When SiH2F2(a) → SiH2F(a) + F(a) on the Si-terminated (110) face of Mo5Si3 is calculated with rev-vdW-DF2 (remark: it probably has a faster way to split), the F-Si distance in the transition state (breaking bond) is 2.43 Å, the magnitude of the transition state's imaginary frequency (rigid slab) is 129 cm-1, the net Bader charge on the adsorbate in the transition state is -1.00 e and the zero-point correction to the forward barrier is -0.06 eV.
When Pd2 cluster adsorbed on clean InP(110) (lowest form found, including any reaction with the surface) is calculated with r2SCAN+rVV10 (remark: this method missed its lab check; an atom lies within the surface; it reacts with the surface, and a lower structure may well be missing), the binding energy per atom against free atoms (positive if bound) is 4.01 eV.